First-principles data

- SnGe3STe3 (Pm, No. 6): MACE-MPA-0 (machine-learned potential) isotropic shear modulus μ (Hill approximation) 14.40 GPa, Young's modulus E in the Hill approximation 37.49 GPa, ν_VRH 0.301, isotropic aggregate VP 3.021 km s⁻¹, polycrystalline transverse sound velocity 1.611 km s⁻¹, Debye temperature ΘD from the average sound velocity 176.2 K
- RbAg2YCl6 (R-3, No. 148): SevenNet-l3i5 (machine-learned potential) isotropic shear modulus μ (Hill approximation) 3.84 GPa, Young's modulus E in the Hill approximation 10.48 GPa, second-order elastic constant C11 24.36 GPa, second-order elastic constant C12 14.92 GPa, second-order elastic constant C13 7.94 GPa, second-order elastic constant C33 14.92 GPa
- TiPdIn (Cmcm, No. 63): MACE-MPA-0 (machine-learned potential) isotropic shear modulus μ (Hill approximation) 40.07 GPa, Young's modulus E in the Hill approximation 105.4 GPa, ν_VRH 0.315, isotropic aggregate VP 4.175 km s⁻¹, polycrystalline transverse sound velocity 2.168 km s⁻¹, Debye temperature ΘD from the average sound velocity 278.4 K
- ZrMn2Ti3Nb3Au3 (Cmm2, No. 35): PET-OMat-S (machine-learned potential) isotropic shear modulus μ (Hill approximation) 39.53 GPa, Young's modulus E in the Hill approximation 107.4 GPa, frequency of the highest optical mode at Γ in the computed cell 242.5 cm^-1, enthalpy of mixing ΔH_mix from the P4mm end members MnTiNbAu and ZrTiNbAu 34.20 meV/atom, ν_VRH 0.358, isotropic aggregate VP 4.274 km s⁻¹
- Al2Si2S5O (Cm): GGA-PBEsol isotropic shear modulus μ (Hill approximation) 47.90 GPa, Young's modulus E in the Hill approximation 119.7 GPa, frequency of the highest optical mode at Γ in the computed cell 730.5 cm^-1, enthalpy of mixing ΔH_mix from the P-31m end members AlSiO3 and AlSiS3 61.98 meV/atom, ν_VRH 0.250, isotropic aggregate VP 7.239 km s⁻¹
- CaAuAgGe2 (I-4m2, No. 119): PET-OMat-S (machine-learned potential) isotropic shear modulus μ (Hill approximation) 22.08 GPa, Young's modulus E in the Hill approximation 59.73 GPa, second-order elastic constant C11 102.1 GPa, second-order elastic constant C12 35.40 GPa, second-order elastic constant C13 58.95 GPa, second-order elastic constant C33 104.1 GPa
- ordered ZnSe0.4Te0.6 (R3m, No. 160): MACE-MPA-0+D3(BJ) (machine-learned potential) isotropic shear modulus μ (Hill approximation) 20.21 GPa, Young's modulus E in the Hill approximation 53.83 GPa, second-order elastic constant C11 85.79 GPa, second-order elastic constant C12 39.17 GPa, second-order elastic constant C13 32.60 GPa, second-order elastic constant C33 98.92 GPa
- BaZrAs2O8 (P-3, No. 147): MACE-MPA-0+D3(BJ) (machine-learned potential) isotropic shear modulus μ (Hill approximation) 21.43 GPa, Young's modulus E in the Hill approximation 53.66 GPa, second-order elastic constant C11 65.69 GPa, second-order elastic constant C12 7.82 GPa, second-order elastic constant C13 31.74 GPa, second-order elastic constant C33 52.88 GPa
- Ca2BiCl (R-3m, No. 166): PET-MAD-S 1.6 (machine-learned potential) isotropic shear modulus μ (Hill approximation) 14.56 GPa, Young's modulus E in the Hill approximation 37.31 GPa, second-order elastic constant C11 48.86 GPa, second-order elastic constant C12 23.47 GPa, second-order elastic constant C13 15.35 GPa, second-order elastic constant C33 50.10 GPa
- KTaO3 (R-3, No. 148): GGA-PBEsol isotropic shear modulus μ (Hill approximation) 34.95 GPa, Young's modulus E in the Hill approximation 91.55 GPa, E − E(Pm-3m) 46.57 meV/atom, ν_VRH 0.309, isotropic aggregate VP 4.642 km s⁻¹; vs experimental value: KTaO3 (Pm-3m): shear modulus = 124 GPa, Young's modulus = 316 GPa, Poisson's ratio = 0.27
- SnW2Se6 (C2/m, No. 12): rVV10 isotropic shear modulus μ (Hill approximation) 21.59 GPa, Young's modulus E in the Hill approximation 54.79 GPa, ν_VRH 0.269
- ordered Rb0.5K0.5Cl (Fm-3m, No. 225): PET-MAD-S 1.6 (machine-learned potential) isotropic shear modulus μ (Hill approximation) 9.18 GPa, Young's modulus E in the Hill approximation 23.94 GPa, second-order elastic constant C11 47.35 GPa, second-order elastic constant C12 6.92 GPa, second-order elastic constant C44 5.06 GPa, ν_VRH 0.304; vs experimental value: Rb0.5K0.5Cl (alloy, rock salt, Fm-3m): shear modulus = 8.34 GPa (300 K, Hill average from single-crystal constants, resonance), Poisson's ratio = 0.288 (300 K, Hill average from single-crystal constants, resonance)
- LaPtBi2 (P4/nmm, No. 129): SevenNet-l3i5 (machine-learned potential) isotropic shear modulus μ (Hill approximation) 14.09 GPa, Young's modulus E in the Hill approximation 39.10 GPa, second-order elastic constant C11 79.41 GPa, second-order elastic constant C12 47.62 GPa, second-order elastic constant C13 47.35 GPa, second-order elastic constant C33 79.24 GPa
- BaVZnF6 (P312): GGA-PBEsol isotropic shear modulus μ (Hill approximation) 17.54 GPa, Young's modulus E in the Hill approximation 48.30 GPa, second-order elastic constant C11 89.16 GPa, second-order elastic constant C12 61.71 GPa, second-order elastic constant C13 53.42 GPa, second-order elastic constant C33 77.89 GPa
- LiFeZr2O6 (R3, No. 146): Hartree-Fock isotropic shear modulus μ (Hill approximation) 81.15 GPa, Young's modulus E in the Hill approximation 207.3 GPa, second-order elastic constant C11 302.2 GPa, second-order elastic constant C12 128.0 GPa, second-order elastic constant C13 73.51 GPa, second-order elastic constant C33 258.1 GPa
- Ta4Nb2V (Cmmm): PET-OMAD-S (machine-learned potential) isotropic shear modulus μ (Hill approximation) 48.26 GPa, Young's modulus E in the Hill approximation 132.6 GPa, frequency of the highest optical mode at Γ in the computed cell 302.6 cm^-1, enthalpy of mixing ΔH_mix from the P6/mmm end members Ta4V3 and Ta4Nb3 6.415 meV/atom, ν_VRH 0.374, isotropic aggregate VP 4.256 km s⁻¹
- Ba2CaSnSe2S2 (P2/m, No. 10): PET-MAD-S 1.6 (machine-learned potential) isotropic shear modulus μ (Hill approximation) 28.53 GPa, Young's modulus E in the Hill approximation 70.88 GPa, frequency of the highest optical mode at Γ in the computed cell 213.6 cm^-1, ν_VRH 0.242, isotropic aggregate VP 4.296 km s⁻¹, polycrystalline transverse sound velocity 2.505 km s⁻¹
- CsRb3AuI2Cl (Pm): SevenNet-l3i5+D3(BJ) (machine-learned potential) isotropic shear modulus μ (Hill approximation) 4.85 GPa, Young's modulus E in the Hill approximation 12.96 GPa, frequency of the highest optical mode at Γ in the computed cell 111.6 cm^-1, enthalpy of mixing ΔH_mix from the P2/m end members Rb4AuI2Cl and Cs4AuI2Cl 0.083 meV/atom, ν_VRH 0.335, isotropic aggregate VP 2.203 km s⁻¹
- LiBaAs (P-6m2): GGA-PBEsol isotropic shear modulus μ (Hill approximation) 24.53 GPa, Young's modulus E in the Hill approximation 60.41 GPa, second-order elastic constant C11 78.24 GPa, second-order elastic constant C12 22.47 GPa, second-order elastic constant C13 13.97 GPa
- Cs2NaIrO6 (Fm-3m, No. 225): GGA-PBEsol isotropic shear modulus μ (Hill approximation) 22.77 GPa, Young's modulus E in the Hill approximation 58.14 GPa, second-order elastic constant C11 67.08 GPa, second-order elastic constant C12 31.56 GPa, second-order elastic constant C44 26.89 GPa
- InBNP (P3m1, No. 156): GGA-PBEsol isotropic shear modulus μ (Hill approximation) 76.50 GPa, Young's modulus E in the Hill approximation 193.3 GPa, second-order elastic constant C11 250.7 GPa, second-order elastic constant C12 71.27 GPa, second-order elastic constant C13 55.71 GPa, second-order elastic constant C33 370.6 GPa
- YNbO4 (I41/amd): MACE-MPA-0 (machine-learned potential) isotropic shear modulus μ (Hill approximation) 27.54 GPa, Young's modulus E in the Hill approximation 76.88 GPa, E − E(I41/a) 81.34 meV/atom, ν_VRH 0.396, isotropic aggregate VP 5.981 km s⁻¹, polycrystalline transverse sound velocity 2.483 km s⁻¹
- BaBe2PAs (I4mm, No. 107): GGA-PBEsol isotropic shear modulus μ (Hill approximation) 44.85 GPa, Young's modulus E in the Hill approximation 110.1 GPa, second-order elastic constant C11 147.1 GPa, second-order elastic constant C12 20.71 GPa, second-order elastic constant C13 40.28 GPa, second-order elastic constant C33 110.6 GPa
- InPS2Se2 (P1): PET-OMAD-S (machine-learned potential) isotropic shear modulus μ (Hill approximation) 10.13 GPa, Young's modulus E in the Hill approximation 25.72 GPa, ν_VRH 0.269, isotropic aggregate VP 2.841 km s⁻¹, polycrystalline transverse sound velocity 1.596 km s⁻¹, Debye temperature ΘD from the average sound velocity 179.4 K